Calculated properties

With HSE06 at r2SCAN's lattice, we obtain for S on O's site next to Zn on Ga's site in β-Ga2O3 in C2/m (charge +3, at a 6-fold site of Ga and a 4-fold site of O, C1 but nearly Cs symmetry) an average distance between the defect S atom and 2 neighboring O atoms of 1.564 Å.